[HSE06] HfZr2Ru3 (P-3m1, #164), (10-10) slab, 7.9 Å film: DOS within ~0.2 eV of EF = 0.445 states/eV per atom
[vdW-DF-cx] SrRuGe3 (I4mm, #107), (100) slab, 6.6 Å film: DOS within ~0.2 eV of EF = 0.608 states/eV per atom
[r2SCAN] MoNi2Si2 (P4/mbm, #127), (100) slab, 10.1 Å film: DOS within ~0.2 eV of EF = 0.569 states/eV per atom
[BEEF-vdW] Ag8Ge (I4/mmm, #139): DOS within ~0.2 eV of EF = 0.248 states/eV per atom